GGA-PBE gives Ta$_6$C$_5$Si(100) (space group C2/m, monoclinic) (film thickness 9.7 Å) a surface energy σ of 3.13 J/m².

MACE-MPA-0 (machine-learned potential) gives silver thiophosphate(100) (space group Pmn2$_1$, orthorhombic) (film thickness 11.3 Å) a surface energy σ of 0.24 J/m².

PET-OMat-S (machine-learned potential) gives the (10-10) surface of KBiS2 (space group R-3m) (4.8 Å film) a surface energy σ of 0.34 J/m².

WC gives Ta$_3$CN$_2$(010) (space group Amm2, orthorhombic) (film thickness 4.6 Å) (remark: doubtful: it includes the strain energy of another functional's geometry) a surface energy σ of 3.67 J/m².

DFT-LDA gives the (100) facet of yttrium scandium indium nitride YSc$_3$In$_2$N$_6$ (space group C2/m, monoclinic) (film thickness 4.9 Å) (remark: doubtful: it includes the strain energy of another functional's geometry) a surface energy σ of 2.54 J/m².

r2SCAN meta-GGA predicts that the (110) surface of TiNi2Al (space group Fm-3m) (6.3 Å film) (remark: doubtful: it includes the strain energy of another functional's geometry) has a surface energy σ of 1.97 J/m².

GGA-PBE gives the (100) facet of IrRh$_2$Sn intermetallic (space group I4/mmm, tetragonal) (film thickness 4.0 Å) (remark: doubtful: it includes the strain energy of another functional's geometry) a surface energy σ of 1.62 J/m².

GGA-PBE gives the (10$\bar{1}$0) facet of RuCu$_2$Al$_6$ intermetallic (space group P$\bar{3}$m1, trigonal) (film thickness 3.5 Å) a surface energy σ of 1.42 J/m².

r2SCAN meta-GGA predicts that the (110) surface of zinc-blende AlAs (space group F-43m) (16.1 Å film) has a surface energy σ of 0.87 J/m².

PET-OMat-S (machine-learned potential) gives the (100) surface of MgZnO2 (space group Cmmm) (3.9 Å film) a surface energy σ of 2.52 J/m².

PET-OMat-S (machine-learned potential) gives niobium diarsenide(110) (space group I4/mmm, tetragonal) (film thickness 7.2 Å) a surface energy σ of 0.72 J/m².

PET-OMat-S (machine-learned potential) predicts that the (110) surface of Ag2CoSn (space group F-43m) (4.5 Å film) has a surface energy σ of 0.64 J/m².

GGA-PBEsol gives ordered Ge$_{0.5}$Si$_{0.5}$O$_2$(010) (space group Cmmm, orthorhombic) (film thickness 9.2 Å) a surface energy σ of 1.26 J/m².

rigid-ion Morse (force field) gives the (010) surface of MgZn3O4 (space group Cm) (6.5 Å film) a surface energy σ of 1.27 J/m².

PET-OMAD-S (machine-learned potential) gives 2H-silver(0001) (film thickness 14.5 Å) a surface energy σ of 0.97 J/m². When Ag (Fm-3m) is measured, the mean surface energy is 1.14 J/m² (crystal-vapour).

r2SCAN+D3(BJ) predicts that the (11-20) surface of InGaZnO4 (space group R3m) (6.6 Å film) has a surface energy σ of 1.40 J/m².